Calculations on an N dangling bond (backed by two Si) with added F near the interface of Si4O5N2 on Si(001) (4.5 Å into the amorphous Si4O5N2 from interface 2) with HSE06 (remark: one site in one model; the site was built around H, so may be tight; a lower structure may be missing; not checked against measurements) yield a binding energy (positive if bound) relative to interstitial F 4.7 Å into the amorphous Si4O5N2 (Fermi level at the VBM of Si) of -0.49 eV, a binding energy (positive if bound) relative to interstitial F 4.7 Å into the amorphous Si4O5N2 (Fermi level at mid-gap of Si) of -1.61 eV and a binding energy (positive if bound) relative to interstitial F 4.7 Å into the amorphous Si4O5N2 (Fermi level at the CBM of Si) of -2.74 eV.